a Ge vacancy near the interface of SiO2 on Si0.75Ge0.25(001) strained to Si, 4.7 Å into the Si0.75Ge0.25 from interface 2, at a site bonded to 1 Ge + 3 Si, Fermi level at the VBM of Si0.75Ge0.25, against Ge / HISS (remark: one site in one model; not checked against measurements) / formation energy, charge state +2: 4.41 eV / formation energy, charge state +1: 4.09 eV / formation energy, charge state -2: 5.83 eV
single F-for-O substitution in an amorphous oxide with cation composition In:Ga:Zn = 1:3:6, mean over sites, Fermi level at the conduction band minimum, against ½F2 and ½O2 / HISS (remark: a learned potential made the glass; not checked against measurements) / formation energy of the defect in the +1 charge state: -0.18 eV
Ir(CH2CHCHCH2)Cp adsorbed on Ir(111) precovered with 1.9 (Cp) per nm², 1.61 nm² cell / RPBE//rev-vdW-DF2 (remark: the same calculation in rev-vdW-DF2 missed its lab check on clean surfaces; the layer has a lower arrangement that the search missed) / formation energy (against Ir(CH2CHCHCH2)Cp(g)): 0.48 eV
near-interface interstitial H atom in the Al2O3-on-In0.5Ga0.5As(110) stack, 8.0 Å into the In0.5Ga0.5As from interface 2, the lower (110) face of In0.5Ga0.5As against Al2O3, bonded to 1 As at charge +1, bonded to 1 Ga at charge -1, Fermi level at the VBM of In0.5Ga0.5As, against H2 molecules / HSE (remark: one site in one model; its depth differs with its charge; not checked against measurements) / formation energy, charge state +1: 0.65 eV / formation energy, charge state -1: 1.99 eV
Ti(CH3)Cp2 adsorbed on Si-terminated TiSi(210) (axes b < c < a) / RPBE//rev-vdW-DF2 (remark: the same calculation in rev-vdW-DF2 missed its lab check) / formation energy, ΔE_form, using solid Ti, CH4 gas and H2 gas as references: 12.68 eV
SiH3SiH2SiH2 adsorbed on Si-terminated tetragonal MoSi2(112) precovered with 1.8 C6H6 per nm², 1.65 nm² cell / RPBE//rev-vdW-DF2 (remark: the same calculation in rev-vdW-DF2 missed its lab check on clean surfaces; an adsorbed state may be short-lived) / energy of formation from SiH4(g) and H2(g): 0.21 eV
near-interface O interstitial in the o-Hf0.5Zr0.5O2(100)/a-SiO2 stack, 1.2 Å into the amorphous SiO2 from interface 1, bonded to 1 O + 1 Si at charge +2, bonded to 1 Hf + 1 Si at charge -2, Fermi level at the VBM of orthorhombic Hf0.5Zr0.5O2, against O2 molecules / HISS (remark: one site in one model; not checked against measurements) / formation energy, charge state 0: 0.94 eV / formation energy, charge state -1: 4.21 eV
interstitial Cu near the interface of amorphous HfO2 on amorphous InGaZn4O7, 1.7 Å into the amorphous InGaZn4O7 from interface 2, bonded to 4 O at charge +3, bonded to 3 O + 2 Zn at charge +1, Fermi level at the VBM of amorphous InGaZn4O7, against fcc Cu / HISS (remark: one site in one model; includes a wider rearrangement of the stack; a hybrid's energy for a metal is a doubtful reference; not checked against measurements) / formation energy, charge state +3: -5.47 eV / formation energy, charge state +1: -1.49 eV
H interstitial in low-density amorphous InGaZnO4 (5.53 g/cm³), mean over 4 sites with 2 In + 1 Zn around the hydroxyl's O, Fermi level at the conduction band minimum, against ½H2 / HSE (remark: a learned potential made the glass; not checked against measurements) / formation energy of the defect in the +1 charge state: -0.60 eV
missing Si atom close to the Si2N2O/Si(001) heterointerface, 3.5 Å into the Si from interface 1, at a site bonded to 4 Si, Fermi level at the VBM of Si, against Si / r²SCAN (remark: one site in one model; a broken-symmetry spin state; not checked against measurements) / formation energy, charge state +1: 4.15 eV / formation energy, charge state 0: 4.03 eV
atomic H adsorbed on Si-terminated tetragonal WSi2(112) precovered with 6.4 CH per nm², 1.24 nm² cell / r2SCAN+rVV10//rev-vdW-DF2 (remark: the same calculation in rev-vdW-DF2 missed its lab check on clean surfaces; the surface itself rearranges) / H2(g)-referenced formation energy: -0.55 eV / change in adsorption energy relative to the clean surface (positive = weaker binding): 0.13 eV
O interstitial near the amorphous HfO2/amorphous InGaZnO4 interface, 1.6 Å into the amorphous InGaZnO4 from interface 1, bonded to 1 In + 1 O + 1 Zn at charge 0, bonded to 1 Hf + 1 In + 1 Zn at charge -2, Fermi level at the VBM of amorphous InGaZnO4, against O2 molecules / HSE (remark: one site in one model; not checked against measurements) / formation energy, charge state 0: 0.77 eV / formation energy, charge state -1: 3.15 eV
CHCHCHC adsorbate on Al/Cu-terminated θ-phase CuAl2(101) / RPBE//rev-vdW-DF2 (remark: the same calculation in rev-vdW-DF2 missed its lab check) / energy of formation from CH4(g) and H2(g): 6.73 eV
Al(CH3)Cl* on Al-terminated D0₂₃ (tI16) ZrAl3(110) / RPBE//rev-vdW-DF2 (remark: the same calculation in rev-vdW-DF2 missed its lab check) / ΔEf [Al(s), CH4(g), HCl(g), H2(g) reference]: -1.07 eV
O vacancy near the interface of ZrO2/SiO2 on the (001) surface of Si, 2.8 Å into the amorphous ZrO2 from interface 3, the second interface of SiO2 with ZrO2, at a site bonded to 4 Zr, Fermi level at the VBM of Si, against O2 molecules / HISS (remark: one site in one model; not checked against measurements) / formation energy, charge state +1: 5.91 eV / formation energy, charge state 0: 6.46 eV
HCO on C2H5-precovered Ru(10-15) (5.9 C2H5/nm²), 1.35 nm² cell / RPBE//rev-vdW-DF2 (remark: the same calculation in rev-vdW-DF2 missed its lab check on clean surfaces; the layer rearranges into a higher form than its reference, and a lower one may exist; the layer has a lower arrangement that the search missed; the search may have missed a lower arrangement of the layer) / formation energy (gas-phase references: CH4, H2O, H2): 2.35 eV / change in adsorption energy relative to the clean surface (positive = weaker binding): 0.83 eV
an O vacancy near the interface of SiO2 on the polar faces of 4H-SiC (model 3), 0.8 Å into the amorphous SiO2 from interface 1, the Si face, (0001), of 4H-SiC against SiO2, at a site bonded to 2 Si, Fermi level at the VBM of 4H-SiC, against O2 molecules / HSE (remark: one site in one model; not checked against measurements) / formation energy, charge state +2: 4.84 eV / formation energy, charge state +1: 5.49 eV / formation energy, charge state 0: 4.40 eV
CH2CHO/Pt(111) / RPBE//rev-vdW-DF2 (remark: the same calculation in rev-vdW-DF2 missed its lab check) / formation energy (gas-phase references: CH4, H2O, H2): 3.23 eV
Al(CH3)Cl on the Al-terminated (100) surface of NiAl / r2SCAN+rVV10//rev-vdW-DF2 (remark: the same calculation in rev-vdW-DF2 missed its lab check) / ΔEf [Al(s), CH4(g), HCl(g), H2(g) reference]: -2.07 eV
Rh(100) with adsorbed SiH2OC(CF3)(CHC(CF3)(O)) / r2SCAN+rVV10//rev-vdW-DF2 (remark: the same calculation in rev-vdW-DF2 missed its lab check; some starts fell apart, so it may be short-lived) / formation energy with respect to gaseous H2O, CH4, SiH4, HF and H2: 6.26 eV
interstitial H near the interface of GeO2 on Ge(111), 2.2 Å into the amorphous GeO2 from interface 1, bonded to 1 O at charge +1, bonded to 1 O at charge -1, Fermi level at the VBM of Ge, against H2 molecules / HSE (remark: one site in one model; not checked against measurements) / formation energy, charge state +1: -0.25 eV
CH on Al/Rh-terminated RhAl(110) in the presence of preadsorbed Al(CH3) (5.9 × 10¹⁴ cm⁻²), 1.01 nm² cell / optB88-vdW//rev-vdW-DF2 (remark: the same calculation in rev-vdW-DF2 missed its lab check on clean surfaces; an adsorbed state may be short-lived) / energy of formation from CH4(g) and H2(g): 2.53 eV / change in adsorption energy relative to the clean surface (positive = weaker binding): 0.80 eV
Hf(CH3NCH2)(N(CH3)2)2Cp adsorbed on Hf/N-terminated HfN(100) / rev-vdW-DF2 (remark: this method missed its lab check; some starts fell apart, so it may be short-lived) / ΔEf [Hf(s), CH4(g), NH3(g), H2(g) reference]: 6.27 eV
Mo(NH3)Cp2 adsorbed on Mo/N-terminated β-Mo2N(001) / RPBE//rev-vdW-DF2 (remark: the same calculation in rev-vdW-DF2 missed its lab check; an adsorbate's ring lies on the surface, and has nearly left its metal) / ΔEf [Mo(s), CH4(g), NH3(g), H2(g) reference]: 12.97 eV